Computed values

zinc-blende InP (space group F-43m), Li on In's site, net spin 1 μB at charge -1 and 0 μB at charge -2 | HSE06 hybrid DFT (remark: such values missed their lab check) | energy of the effective phonon mode at charge -1, 1D configuration coordinate for the -1/-2 transition: 10 meV | ΔE_rel at q = -2, initial geometry q = -1: 0.33 eV | electron–phonon coupling strength (Huang–Rhys factor) in charge state -2, from the geometry of charge state -1: 18 | energy of the effective phonon mode at charge -2, 1D configuration coordinate for the -1/-2 transition: 18 meV | 0 K emission peak width (FWHM) for capture of a CBM electron by the -1 charge state: 0.21 eV
antipolar o-Hf0.5Zr0.5O2 (Pbca) with 6.25% Sb cation substitution compensated by 1.56% vacancies on the O sublattice, fully relaxed, single Hf15Zr15Sb2O63 SQS | r2SCAN+rVV10 | average Bader charge of Sb: 2.03 e | average Bader charge of Hf: 2.73 e | average Bader charge of Zr: 2.69 e | average Bader charge of O: -1.35 e
wurtzite AlN with In on 16.7% of the cation sites, (0001) film at -3% biaxial strain, one quasi-random Al40In8N48 cell, single domain | r2SCAN meta-GGA (remark: not checked against measurements) | piezoelectric stress constant e33: 0.87 C/m2 | piezoelectric stress constant e31: -0.76 C/m2 | piezoelectric stress constant e15: -0.55 C/m2 | effective piezoelectric stress coefficient e31,f of a clamped film: -0.98 C/m2
F on O's site in amorphous In-Zn oxide (In:Zn = 1:2) | r2SCAN meta-GGA (remark: a learned potential made the glass; not checked against measurements; some sites trap no further electrons; some of its traps are shallow in r2SCAN, and may ionise in a larger cell) | site-to-site standard deviation of the +1/-1 thermodynamic transition level: 0.38 eV
amorphous multicomponent oxide with In, Ga and Zn cations in a mole ratio of 1:3:2, Ga atom (bonded to 4 O at 1.80 to 1.89 Å) (the 2nd highest in coupling of 4 such), quenched sample no. 4, free of defects | r2SCAN with semicore states (remark: such values missed their lab check; a learned potential made the glass) | ⁷¹Ga quadrupole coupling C_Q (eQV_zz/h): -15.1 MHz
regular Sn-Al bond with added H near the interface of amorphous Al2O3 on SnO(001), 0.7 Å from interface 1 on the SnO side | HSE06+D3(BJ) (remark: one site in one model; the passivant doesn't stay bonded at the defect; the defect moves or rebonds away from this site; not checked against measurements) | ΔE_rxn for passivation at E_F = (E_C + E_V)/2 of SnO (molecular H2 reservoir, negative = exothermic): 0.10 eV
rutile TiO2 (space group P4_2/mnm), aluminum at the titanium position (AlTi), charge state 0, total spin 1/2, approximate point group C1 | r2SCAN on HSE06 geometries | integrated spin density summed over all Al sites: -0.01 electrons | integrated spin density summed over all O sites: 1.07 electrons | integrated spin density summed over all Ti sites: -0.07 electrons
o-HfO2 (space group Pca2_1), hydrogen–oxygen defect pair (H(i)–O(i)), charge 0, spin 1/2, about C1 symmetry, nucleus: Hf with 7 O at 2.09 to 2.21 Å, 3.6 Å from the atom with the most spin | r2SCAN on HSE06 geometries (remark: this charge is never the stable one; the electron may be partly the host's own) | Voronoi spin population of the atom: 0.002 electrons
gas-phase reaction Ir(EtCp)(chd) + NH3 → Ir(NH2)(chd) + EtCpH, chd: 1,3-cyclohexadiene | PBE0-D3(BJ) | transition-state imaginary wavenumber (magnitude): 1230 1/cm | breaking N-H bond length in the transition state: 1.371 angstrom | breaking Ir-C bond length in the transition state: 3.060 angstrom | internuclear distance of the partially formed C-H bond in the activated complex: 1.328 angstrom | internuclear distance of the partially formed Ir-N bond in the activated complex: 2.042 angstrom
Br2 adsorbed on the Si-terminated (112) surface of tetragonal MoSi2 | detailed balance with unit sticking on rev-vdW-DF2 (remark: this method missed its lab check on binding energies) | common logarithm of the desorption rate coefficient k_des in s⁻¹ at 200 °C: 0.4 | common logarithm of the desorption rate coefficient k_des in s⁻¹ at 300 °C: 2.9 | common logarithm of the desorption rate coefficient k_des in s⁻¹ at 400 °C: 4.7
a-Al2O3 (7.2 OH/nm²), reaction [CHO2]* + MoCl5 → Cl* + [CHO2]MoCl4* at a full inhibitor layer of HCOOH (bound by HCOOH + OH* → CHO2* + H2O; 4.5 per nm²), less one molecule per cell,, 1.11 nm² surface unit cell | r2SCAN+rVV10 (remark: not checked against measurements; one patch of a glass that a learned potential made; the slab has a lower form) | TS energy relative to separated reactants: 0.01 eV | E_TS − E_IS, with the adsorbed state as initial state (IS): 1.51 eV
w-AlN(0001) capacitor with NiO2-terminated LaNiO3(001) electrodes under short-circuit boundary conditions, 8 cation planes thick, cubic perovskite LaNiO3 strained to fit the film, single domain | r2SCAN+rVV10 (remark: not checked against measurements; an electrode reconstructed; an interface reacted; sensitive to spin) | out-of-plane internal field E_int in the film (positive if parallel to the polarization): 0.7 MV/cm
amorphous SiOCN with 11 at.% H (Si40O40N18C10H14 model), reaction Si-O + HF → Si-F + H-O of one molecule with one Si-O bond, lowest-lying among such bonds considered | rev-vdW-DF2 on r2SCAN+rVV10 geometries (remark: the same calculation in r2SCAN+rVV10 missed its lab check on reaction energies; the glass is a bond-switching model) | net reaction energy E_rxn (reference: molecule in vacuum and empty glass matrix, negative values favorable): -1.24 eV
gas-phase ligand exchange Hf(N(CH3)2)4 + BH3 → HfH(N(CH3)2)3 + BH2N(CH3)2 | PW6B95-D3(BJ)//ωB97X-D3(BJ) (remark: not checked against measurements) | relative enthalpy ΔH of the singlet TS in step 2 of 2 at 298 K (separated reactants as zero): -119.7 kJ mol⁻¹
isolated neutral S–Mn diatomic system, lowest-lying state found, central collision (b = 0), energy in the centre-of-mass frame | scalar-relativistic CCSD(T) (remark: not checked against measurements) | minimum approach distance at an energy of 1000 eV: 0.466 angstrom | minimum approach distance at an energy of 3000 eV: 0.3083 angstrom
InGaZnO4 (space group P2/m), W on In's site next to Zn on Ga's site, with its cations ordered, in its lowest form at each charge | DD-r2SCAN (remark: not checked against measurements) | Ω_rel for q = +2 with E_F at the valence-band maximum: 8.5 Å3 | relaxation volume for q = +2, E_F at the CBM: 15.8 Å3 | ∂E^f/∂ε_biax, (001) plane, tensile ε > 0, q = +2, E_F = VBM: 147 meV/% | dE_f/dε (uniaxial stress ∥ [100], tensile ε > 0, q = +2, E_F = E_VBM): -7 meV/%
gaseous CFClI2, name: chlorofluorodiiodomethane | binary-encounter-Bethe (BEB) theory on Hartree-Fock orbitals with an ωB97M-V threshold (remark: not checked against measurements) | total electron ionization cross section at 70 eV: 14.9 Å² | total electron ionization cross section at 100 eV: 14.2 Å² | total electron ionization cross section at 200 eV: 10.9 Å² | total electron ionization cross section at 500 eV: 6.25 Å² | total electron ionization cross section at 1000 eV: 3.75 Å²
Mo self-diffusion along the coincidence interface of Mo(110) with N-terminated WC-type TaN(0001), matched at 15:14 surface cells, rotated by 0.4°, TaN strained by 1.4% and -0.7% | RPBE (remark: the same calculation in r2SCAN missed its lab check; an idealized interface) | activation energy for Mo vacancy migration along [-111]: 2.14 eV | activation energy for Mo vacancy migration along [1-12]: 1.42 eV
Cu2O(100) with 5.6 bridging OH per nm² (a model of copper's native oxide), carrying the product of O-H* + Ru(PhEt)(Et-chd) → O-Ru(PhEt)(Et-chd·H)*, reaction Ru(PhEt)(Et-chd·H)* + H2 → Ru(Et-chd·H)(H2)* + PhEt, 1.43 nm² surface unit cell | HSE06-D3(BJ)//r2SCAN+rVV10 (remark: not checked against measurements) | overall reaction energy, separated reactants to separated products: 0.78 eV
amorphous In-Ga-Zn oxide (In:Ga:Zn = 2:1:1), Zn atom (bonded to 3 O; to 4 O without the defect; 3.50 Å from the defect) at an O vacancy holding one H (charge -1; as H on metal; the missing O was bonded to 2 In and 1 Ga; nearest metals Ga at 1.5 Å, In at 1.7 Å, In at 2.3 Å, Ga at 3.8 Å and In at 3.9 Å) | LAK on r2SCAN geometries (remark: such values missed their lab check; a learned potential made the glass; metals trap two of the electrons, and in HSE06 such forms are almost never as stable as charge +1) | C_Q(⁶⁷Zn): 49.1 MHz
Si(100)-(2×1), with one Cl on each dimer atom, etch step (*Ge)2SiCl2 + Cl(g) → (*Ge)SiCl3 + *Ge• (Cl• breaking the Si-Ge back bond, from the Si side; once the site has reacted with 1 Cl2; Ge in place of two of the site's Si neighbours), 1.18 nm² cell | transition-state theory on r2SCAN+rVV10 (remark: this method missed its lab check on barriers; includes the strain of a crowded layer; semilocal DFT tends to lower or remove radicals' barriers; the path was followed in a higher electronic state; the saddle may be that of another motion) | log10 of the rate coefficient in s⁻¹ for crossing the activation barrier from the adsorbed state, 25 °C: 11.2 | log10 of the rate coefficient in s⁻¹ for crossing the activation barrier from the adsorbed state, 250 °C: 11.6 | log10 of the rate coefficient in s⁻¹ for crossing the activation barrier from the adsorbed state, 600 °C: 11.8
gaseous SH(OiPr), name: hydrido(isopropoxo)sulfur | ωB97M-V//ωB97X-D3(BJ) | S 3p weight in the hole orbital created by vertical ionization: 84 % | O 2p weight in the hole orbital created by vertical ionization: 11 % | RMS radius of the vertically ionized orbital: 1.4 angstrom
gaseous Fe(C2H4)(CO)4, name: tetracarbonyl(ethylene)iron | B2GP-PLYP-D3(BJ)//ωB97X-D3(BJ) (remark: not checked against measurements; the double hybrid and the other functionals disagree) | first adiabatic ionization energy: 8.88 eV
ZnO, sodium at the zinc position (NaZn) | r2SCAN meta-GGA (remark: this charge state isn't settled) | closest sodium–oxygen distance, charge state 0: 2.18 angstrom | distance of the Na atom from the lattice site, charge 0: 0.03 angstrom